First-principles data

compound	system	method	remark	E_slab+ads − E_slab − E_ads,free [eV]
AsH3 over fluorinated rutile TiO2(110) bearing F at 5.2 nm⁻² in terminal and 5.2 nm⁻² in bridging sites	intact molecule, surface coverage 0.87 nm^-2	rev-vdW-DF2//r2SCAN+rVV10	not checked against measurements; depends on the slab's thickness; the surface is metastable, as it has a lower form	-0.16
SiBr4 adsorbed on Si(111), with one H on each top Si atom	coverage 0.87 per nm², intact	r2SCAN+rVV10	not checked against measurements	-0.32